Simulation summary

transition-state theory on HSE06-D3(BJ)//r2SCAN+rVV10 gives the reaction SiHCl3 → SiCl3* + H* on dried non-crystalline SiO<sub>2</sub> featuring exposed, strained Si sites and free OH groups at an areal density of 1.4 nm⁻² (1.45 nm² cell, gas at 10 Pa) (remark: r2SCAN+rVV10 missed its lab check on sticking probabilities; one patch of a glass that a learned potential made; the slab has a lower form) a Arrhenius activation energy of the reaction from the adsorbed state (250 °C) of 0.74 eV, a log10 of the rate constant of the reaction from the adsorbed state in s⁻¹ (250 °C) of 4.6, a log10 of the reverse rate constant in s⁻¹ (250 °C) of -3.6 and a log10 of the forward rate per site in s⁻¹, ignoring the reverse reaction (250 °C) of -1.3.